## MnCrNi$_{2}$As$_{2}$ [No. 6], periodic 2/2 multilayer
DFT-PBEsol results
formation energy from the elements: -0.17 eV/atom

## ordered Cd$_{0.75}$Zn$_{0.25}$S$_{0.5}$Te$_{0.5}$ [No. 6]
DFT-PBE results
formation energy from the elements: -0.48 eV/atom